Calculated properties

Formula  Space group  Functional  Remark  Mixing enthalpy with respect to Fm3̄m HfPd₂Sn and Fm3̄m HfNi₂Sn [meV atom⁻¹]
Hf₄NiPd₇Sn₄ intermetallic  P4̄3m  HISS  doubtful: the cell and its end members may not have kept one structure  9.781